At the DFT-r2SCAN level, a nearest-neighbor Si(Al)–Hᵢ pair in rhombohedral LAO [R-3c] (charge 0, atom: Al with 1 H at 1.82 Å and 6 O at 1.86 to 2.34 Å, 1.8 Å from the defect) shows an Al Bader charge q (ground state) of 2.51 e and a change in Al Bader charge relative to the perfect crystal of -0.01 e.
According to optB88-vdW//rev-vdW-DF2, CH₃C(C)NC adsorbed on the I-precovered (2.2 nm⁻²), Al/Co-terminated CoAl(110) surface (0.91 nm² cell) (remark: the same calculation in rev-vdW-DF2 missed its lab check on clean surfaces) has a formation energy E_f with respect to gaseous CH₄, NH₃ and H₂ of 4.53 eV.
According to HSE06 ΔSCF on r2SCAN+rVV10 geometries, a surface Al atom (bonded to 3 O, and to N of the adsorbate; 0.6 Å above the adsorbate-free surface's top heavy atom) beside the adsorbed product of the step NH3 → NH2* + H* (NH3 dissociates at a bond to H) on bare (0001) surface of α-Al₂O₃ (coverage 0.73 per nm²) (remark: its calibration, in a metal, may not carry over; the product may have lower forms) has an Al 2p3/2 binding energy (referenced to the vacuum level of the adsorbate-free surface, calibrated to one measured line) of 78.01 eV.
According to ωB97M-V/SMD//B3LYP-D4, the aqueous oxidation of the Ge-Ge bond of GeH2-Ge on an edge of a ten-atom cage cut from germanium and capped with H, as on a (100) face (a cluster model of germanium) by H2O2 (3 further explicit waters, etchant at 1 mol/L, one-step oxidation) (remark: this method missed its lab check; B3LYP-D4 and ωB97M-V disagree, so the saddle may be misplaced; probably too high, as this functional overestimates saddles with a long O-O bond; ωB97M-V's barriers for Ge and SiGe are far above those from measured etch rates) has a gas-phase ΔEel part of the activation Gibbs energy at 25 °C of 75.7 kJ mol⁻¹, a continuum solvation correction ΔΔG_solv to the free-energy barrier at 25 °C of 46.5 kJ mol⁻¹, a vibrational zero-point term in the activation Gibbs energy at T = 25 °C of -3.7 kJ mol⁻¹, a thermal enthalpy contribution to the Gibbs free energy of activation at 25 °C of 2.0 kJ mol⁻¹ and a −TΔ‡S (25 °C) of 52.2 kJ mol⁻¹.
At the r2SCAN+rVV10 level, the band of the rock of CH3 bonded to Ga (the higher in wavenumber of 2 such; 2 modes per cell) at the reacting site after the step Hf-O-H* + GaMe3 → Hf-O-GaMe2* + CH4 (earlier: HfCl4 binds at O-H and loses Cl as HCl, then H2O replaces the grafted group's Cl with OH, releasing HCl (three times)) on α-cristobalite SiO2(101) with 4.9 single silanols per nm² (1.6 nm² cell) (remark: such values missed their lab check in r2SCAN+rVV10; the product may have lower forms) shows an intensity-weighted average harmonic wavenumber of 757 1/cm and a harmonic frequency ω of the deuterated analog (D for H) of 604 1/cm.
At the DFT-r2SCAN level, an In atom (bonded to 5 O; to 4 O without the defect; 2.53 Å from the defect) at an O vacancy holding two H (charge +2; as one H on metal and a hydroxyl; the missing O was bonded to 3 In; nearest metals In at 1.9 Å, In at 2.3 Å, In at 2.7 Å, Zn at 3.3 Å and Zn at 3.4 Å) in a-InZnO (In:Zn = 1:1) (remark: not checked against measurements; a learned potential made the glass; includes a lasting rearrangement of the glass; without the cell's charged background, about 0.2 eV higher per unit of positive charge; with the core hole its sign may differ) shows an initial-state indium 1s core-electron binding energy minus its mean value in the film without defects of 0.47 eV and an initial-state In 1s core-level binding energy shift relative to the same atom in the defect-free structure of -0.01 eV.
At the PBEsol on HSE06 geometries level, a nearest-neighbor Si(C)–Cᵢ pair in 4H-silicon carbide [P6₃mc] (4H polytype, charge +1, spin 1/2, on the quasi-cubic site of C, about Cs symmetry, nucleus: C with 4 Si at 1.82 to 1.87 Å, 2.7 Å from the atom with the most spin, mean of 2 alike) (remark: this charge is never the stable one) shows an isotropic ¹³C hyperfine coupling constant of 13.2 MHz, a dipolar ¹³C hyperfine coupling constant T (A∥ = a_iso + 2T) of 1.70 MHz and a spin density integrated over the atom's Voronoi cell of 0.017 electrons.
According to harmonic transition-state theory on optB88-vdW//rev-vdW-DF2, fluorine transfer to the surface (MoF₅* → MoF₄* + F*) on tetragonal MoSi₂(112) with Si termination and an initial Si adatom density of 16.9 nm⁻² (1.24 nm² cell) (remark: the same calculation in rev-vdW-DF2 missed its lab check on clean surfaces' barriers; the surface itself rearranges; the layer rearranges into a lower form than its reference; an adsorbed state may be short-lived; a ligand has nearly left the adsorbed molecule; the layer has a lower arrangement that the search missed; counts from the reactant's rearranged layer; no saddle, as the path falls straight to the products; may be too fast, as any rise to the separated fragments isn't counted) has a log10 k_fwd (s⁻¹) at 200 °C of 12.1, a log10 k_fwd (s⁻¹) at 300 °C of 12.1 and a log10 k_fwd (s⁻¹) at 400 °C of 12.1.
According to non-spin-polarized r2SCAN+rVV10//rev-vdW-DF2, CH₂CHCH* → C₂H₂* + CH₂* on CoSi₂(110) (remark: the same calculation in rev-vdW-DF2 missed its lab check; these minima needn't be the lowest) has a forward energy barrier measured from the nearest reactant-side minimum along the reaction path of 0.668 eV and an Ea,rev from the local minimum directly following the TS of 0.368 eV.
At the PBE0-D3(BJ)//ωB97X-D3(BJ) level, the gas-phase formation of Ti(CH₃)₂F₂ and Al(CH₃)₂F from Ti(CH₃)F₃ and Al(CH₃)₃ via ligand exchange (remark: not checked against measurements) shows an enthalpy of reaction at 298 K of 9.5 kJ mol⁻¹.
According to optB88-vdW//rev-vdW-DF2, the reaction Hf(MeCp)2* + H* → Hf(MeCp)* + MeCpH* on Hf/N-terminated HfN(100) (MeCpH: 1-methylcyclopentadiene) (remark: the same calculation in rev-vdW-DF2 missed its lab check; only an estimate, as no saddle converged) has an ETS − EIS, with the reactants adsorbed separately as the initial state of 1.53 eV.
At the DFT-HSE06 level, a near-interface V_Ga for SiO₂ on polar-face GaN (5.9 Å into the GaN from interface 1, the Ga face, (0001), of GaN against SiO2, at a site bonded to 4 N) (remark: one site in one model; the defect moves or rebonds away from this site; this method missed its lab check) shows an A_iso(14N) of the atom with the highest spin population, q = +2 of 69.2 MHz.
According to optB86b-vdW on r2SCAN geometries, Re(Ni) in Ni₂Al₃ [P-3m1] (rich limits set by the pure elements or spontaneous vacancies, ignoring other compounds) (remark: not checked against measurements) has a Re impurity formation energy in the Ni-rich limit, referenced to bulk Re of 2.31 eV and a Re impurity formation energy in the Al-rich limit, referenced to bulk Re of 0.77 eV.
At the DFT-r2SCAN level, the fcc Ir(111)/TaN(111)/fcc Ir(111) junction with 7 atomic layers of N-terminated rock-salt TaN (listed from the bottom up, matched at 4:3:4 surface cells, strained by up to 0.7%, each crystal's close-packed rows turned from the last one's by 30° then 30°, the two leads aligned) (remark: this method missed its lab check; an idealized interface; a layer is distorted or partly rebuilt; counted to the lower form of the bare face) shows a work of adhesion of the interface between the lower Ir and the TaN layer of 2.36 J m⁻² and a work of adhesion between the TaN and the upper Ir of 2.36 J m⁻².
According to G0W0@ωB97X-D3(BJ)//ωB97X-D3(BJ), gaseous H3PO4 (name: phosphoric acid) (remark: not checked against measurements) has a binding energy of the occupied level numbered 8 from the HOMO, degenerate sets counted once of 22.3 eV, a binding energy of the occupied level numbered 9 from the HOMO, degenerate sets counted once of 30.3 eV, a binding energy of the occupied level numbered 10 from the HOMO, degenerate sets counted once of 33.0 eV and a binding energy of the occupied level numbered 11 from the HOMO, degenerate sets counted once of 34.7 eV.
According to DFT-HSE06, Pt(Ga) in zinc-blende gallium(III) arsenide [F-43m] (charge 0, spin 3/2, about Td symmetry, nucleus: Ga with 4 As at 2.45 Å, 6.94 Å from the atom with the most spin, mean of 12 alike) (remark: the ground state is unsure; the isotropic part lacks core polarization) has a ⁶⁹Ga A-tensor eigenvalue of least magnitude of -2.35 MHz, a ⁶⁹Ga A-tensor eigenvalue of intermediate magnitude of -2.47 MHz and a ⁶⁹Ga principal hyperfine coupling constant (largest in magnitude) of -2.58 MHz.
At the r2SCAN+rVV10 level, a Si•(O₂Si) dangling bond near the Si(001)/SiO₂ boundary in interface model 2 (0.9 Å into the amorphous SiO2 from interface 1, total charge 0, reaction: Si-H + NH3 → Si-NH2 + H2) (remark: one path at one site in one model; not checked against measurements) shows an energy of the initial state with respect to a lone neutral passivated site and a free NH₃ molecule of -0.43 eV, a transition-state energy relative to the isolated neutral passivated site and gas-phase NH₃ of 0.77 eV and a product-state energy referenced to the isolated neutral passivated defect and gaseous NH₃ of 0.02 eV.
At the DFT-r2SCAN level, a nearest-neighbor La(Hf)–Cuᵢ pair in monoclinic hafnia (charge -2) (remark: such values missed their lab check) shows a defect-induced change in the 1s binding energy of one oxygen atom 1.7 Å from the center of the defect (initial-state model, relative to the perfect crystal) of -0.46 eV, a defect-induced change in the 1s binding energy of one oxygen atom 2.0 Å from the center of the defect (initial-state model, relative to the perfect crystal) of -0.47 eV, an oxygen 1s initial-state core-level shift (CLS) in binding energy with respect to the pristine crystal, for the one atom with the lower value among 2 inequivalent types 2.4 Å from the center of the defect of -0.68 eV, an initial-state O 1s core-level binding energy shift relative to the pristine crystal for an atom 2.4 Å from the defect center (higher value of 2 inequivalent site types at that distance) of -0.56 eV, a defect-induced change in the 1s binding energy of one oxygen atom 2.5 Å from the center of the defect (initial-state model, relative to the perfect crystal) of 0.33 eV and a defect-induced change in the 1s binding energy of one oxygen atom 3.2 Å from the center of the defect (initial-state model, relative to the perfect crystal) of -0.80 eV.
According to B2GP-PLYP-D3(BJ)//ωB97X-D3(BJ), the gas-phase dissociative ionization e⁻ + SnH3(hmds) → SnH2(hmds)⁺ + H + 2 e⁻ (hmds: bis(trimethylsilyl)amido) (remark: not checked against measurements) has a thermochemical threshold at 0 K of 9.55 eV.
At the PBEsol on HSE06 geometries level, interstitial H (charge +1; 0.9 Å into the Si from the Si/SiO2 interface at the channel's upper face; nearest its centre are H at 0.0 Å, Si at 1.6 Å and Si at 1.6 Å) in a stack of (001) silicon with ZrO₂ over an interlayer of SiO₂ (remark: atoms' shifts narrowly missed their lab check; one small model of the interface) shows a defect-induced Si 2p core-level binding energy shift (initial-state approximation, single atom at 3.2 Å from the defect centre, higher-valued of 2 groups there) of 0.53 eV, a change in initial-state Si 2p binding energy caused by the defect at one atom 3.4 Å from its centre of 0.39 eV, a change in initial-state O 1s binding energy caused by the defect at one atom 3.6 Å from its centre of 0.34 eV, a change in initial-state O 1s binding energy caused by the defect at one atom 3.8 Å from its centre of 0.30 eV, a change in initial-state Si 2p binding energy caused by the defect at one atom 3.9 Å from its centre of 0.42 eV and an initial-state Si 2p core-electron binding energy shift (ΔCEBE) induced by the defect on one atom lying 4.0 Å from its centre, the lower in value of 2 classes at that radius of 0.26 eV.
At the optB88-vdW//rev-vdW-DF2 level, the reaction Cu(hfac)(cod)* → Cu(cyclo[CH2CH2CHCHCH2CHCHCH])(hfac)* + H* on Al-terminated θ-CuAl2(001) precovered with 1.6 hfac per nm² (1.83 nm² cell, cod: 1,5-cyclooctadiene, hfac: hexafluoroacetylacetonate) (remark: the same calculation in rev-vdW-DF2 missed its lab check on clean surfaces' barriers; the surface itself rearranges; the layer rearranges into a higher form than its reference, and a lower one may exist; an adsorbed state may be short-lived; it may split as it lands; the barrier may be far too high, as the path may not begin at the reactant's lowest pose; the barrier may be too low, as DFT didn't follow the whole path) shows a forward barrier Ea,fwd, referenced to the adsorbed reactant of 1.86 eV.
At the rev-vdW-DF2//r2SCAN+rVV10 level, the reaction SiH4(g) + H* → SiH3* + H2(g) (exchange with a surface group; the molecule's Si atom gives one of its own H atoms to the leaving group, and takes the surface's) at a surface N adatom on H-covered InN(0001)-2×2 with N adatoms (1.30 nm² cell) (remark: not checked against measurements) shows a ΔE_ads before reaction (negative if bound) of -0.24 eV, a reaction energy from separated reactants to separated products of -0.26 eV, an energy of reaction from isolated reactants to adsorbed products, before any product desorbs of -0.32 eV and a desorption energy of the volatile product of 0.06 eV.
According to DD-RSH-CAM, Ru(Ba) in rhombohedral BTO (remark: not converged with the cell's size; less sure for a partly filled d or f shell) has a (0/-) charge transition level above the VBM of 3.91 eV and a (0/-) charge transition level below the CBM of 1.28 eV.
According to DFT-r2SCAN, Nᵢ in Cu₂O (copper(I) oxide) [Pn-3m] (in the lowest form on its migration path) (remark: a rival form or path lies close; the supercell may bias an open shell's anisotropy; not checked against measurements) has an algebraically smallest eigenvalue of Pij, the elastic dipole tensor, in the +1 charge state with EF at the valence-band edge (positive if the crystal expands) of 0.5 eV, a middle principal elastic dipole moment at charge +1, Fermi level at VBM (sign convention: positive expands the crystal) of 0.8 eV and an elastic dipole tensor, max. principal value (q = +1, EF at VBM, > 0 for expansion) of 3.2 eV.
According to DFT-r2SCAN, an O atom (bonded to 1 Ga and 3 Zn at 1.90 to 2.10 Å) in non-crystalline In–Ga–Zn oxide with [In]:[Ga]:[Zn] = 1:1:4 (defect-free, quenched sample 6) (remark: such values missed their lab check; a learned potential made the glass) has a ¹⁷O quadrupolar coupling constant C_Q of -2.01 MHz and a quadrupolar asymmetry of 0.42.
At the r2SCAN on r2SCAN+rVV10 geometries level, a Sb atom (in C4H10O2Sb; bonded to 2 O, and to Si of the surface) of the adsorbed product of the step Si-H* + Sb(OEt)3 → Si-Sb(OEt)2* + EtOH on Si(100)-(2×1) with two H atoms per dimer, one at each end (coverage 0.85 per nm²) (remark: the product may have lower forms; less sure, as electrons probably drifted into a level that the hole pulls down) shows a net Bader charge of the core-ionized antimony atom, core-hole charge included of 1.27 e and an extra electrons in the adsorbate's Bader volumes with the core hole relative to the ground state (overestimate of charge transfer) of 0.65.
According to r2SCAN+rVV10, In-doped Pbcn HfO₂ (6.25 cat.% In) with compensating O vacancies on 1.56% of O sites (clamped to the polar phase's (001) plane at 0% biaxial strain, in its own lowest orientation, one quasi-random Hf30In2O63 cell) (remark: not checked against measurements) has a smallest of the three pseudocubic lattice parameters of 5.028 Å, an intermediate pseudocubic lattice parameter of 5.232 Å and a longest pseudocubic lattice parameter of 5.582 Å.
According to DFT-PBEsol, antipolar orthorhombic (Pbca) ZrO2 with Ba on 6.25% of the cation sites and Mo on 6.25% of the cation sites (stress-free, one quasi-random Zr28Ba2Mo2O64 cell) (remark: not checked against measurements; the monoclinic phase is strongly distorted) has an E − E_mono of 21.8 meV per formula unit.
According to ωB97M-V//ωB97X-D3(BJ), gaseous Rh(CH3O)2F4 has a multiplicity of the most stable spin state of 4.
At the harmonic transition-state theory on optB88-vdW//rev-vdW-DF2 level, the loss of one H atom from adsorbed CH₃C(O)₂CHC(CH)O to the Rh(100) surface, leaving CH₃C(O)₂CHC(C)O* and H* (remark: the same calculation in rev-vdW-DF2 missed its lab check on barriers) shows a log10 k_fwd (s⁻¹) at 200 °C of 6.3, a log10 k_fwd (s⁻¹) at 300 °C of 7.6, a log10 k_fwd (s⁻¹) at 400 °C of 8.5 and a log10 kb (s⁻¹ per site, unit coverages) at 300 °C of 6.1.
At the DFT-PBEsol level, a 1T-SnS₂-monolayer-supported Mn2 cluster (lowest form found, including any reaction with the surface) (remark: the same calculation in r2SCAN+rVV10 missed its lab check; an atom lies within the surface; it reacts with the surface, and a lower structure may well be missing) shows an energy gain per atom on clustering of isolated adatoms (positive if clustering is favorable) of 0.29 eV and a mean adsorption energy per atom relative to free atoms (positive = exothermic) of 4.21 eV.
According to r2SCAN+rVV10, polar orthorhombic (Pca21) Hf0.5Zr0.5O2 with Mg on 6.25% of the cation sites and Ta on 12.5% of the cation sites (stress-free, one quasi-random Hf13Zr13Ta4Mg2O64 cell, uniform polarization reversal with oxygen crossing the cation planes, through Pbcm) has an average relative displacement of anions and cations on polarization reversal of 0.708 Å and a path-averaged Z* per anion of -2.03 e.